Simulation summary

Q: What does PBEsol on r2SCAN+rVV10 geometries give for an isolated slab with 6 metal-atom layers built from bulk P42/nmc Hf₀.₅Zr₀.₅O₂ in the (101) orientation (indexed on a 3.6 × 3.6 × 5.2 Å cell, Hf and Zr in alternate planes, with 2 H2O taken up on each face, doped with 1 Si for Hf per 45 Å² cell, dopants in the second cation layer at the face with the higher vacuum level before doping) (remark: not checked against measurements)?
A: The Si substitution energy referenced to α-cristobalite (taken up) and monoclinic HfO₂ (given off) is 0.442 eV per Si.